- BaWF6 (space group Fm-3m, #225): DFT (LDA) (remark: doubtful: the average over energy may be far from the value at the Fermi level itself, and can even change the other way) D(E) averaged from about 0.2 eV below to about 0.2 eV above EF 1.901 states/eV per atom
- MgCd2WO6 (space group R3, #146): QSGW calculated direct gap Eg,dir 4.838 eV
- ScSb2Se4Br (space group C2/m, #12): DFT (r2SCAN) ΔHf -0.9 eV atom⁻¹
- Sn4Si3C (space group P3m1, #156), +1.5% biaxial strain in the (0001) plane: DFT-PBEsol mean atomic volume 25 Å^3/atom
- ZrTaC (space group R3m): DFT-PBEsol mean ρ0 × λ over crystal directions 10.55 10⁻¹⁶ Ω m², in-plane ρ0 × λ (⊥ c) 12.38 10⁻¹⁶ Ω m², c-axis resistivity–mean free path product 8.153 10⁻¹⁶ Ω m², Hill-averaged Poisson ratio 0.374, vL (polycrystal) 4.909 km s⁻¹, polycrystalline transverse sound velocity 2.203 km s⁻¹
- kesterite-type Cu2ZnGeTe4, +0.5% biaxial strain in the (110) plane: PET-OMat-S (machine-learned potential) lowest q = 0 optical phonon frequency ν_opt (minus sign if imaginary) 53.18 cm-1
- ZnGaAsO (space group Pca2_1, #29): hybrid DFT (HSE06) polycrystalline transverse sound velocity 2.756 km s⁻¹, ΘD (elastic) 358.1 K
- SnSb4Se7 (space group P-3m1, #164): rVV10 C44 27.25 GPa, Hill-averaged Poisson ratio 0.254